Simulation summary

amorphous InGaZnO4 quenched at 270 K/ps, Zn atom (with a share of the trapped electrons; neighbours O at 1.97, 2.13 and 2.17 Å; nearest metal In at 2.63 Å; 1.83 Å from the defect) at an O vacancy holding one H (charge -1; as H on metal; the missing O was bonded to 2 In, 1 Ga and 1 Zn; nearest metals Zn at 1.8 Å, In at 1.8 Å, Ga at 1.9 Å, In at 2.7 Å and Ga at 3.3 Å) by r²SCAN ΔSCF (remark: not checked against measurements; a learned potential made the glass; it may ionize in a larger cell; metals trap two of the electrons, and in HSE06 such forms are almost never as stable as charge +1; includes a lasting rearrangement of the glass; without the cell's charged background, about 0.2 eV higher per unit of positive charge) -> core-level Zn 2p binding-energy shift (relative to its element's mean in the defect-free film) -0.07 eV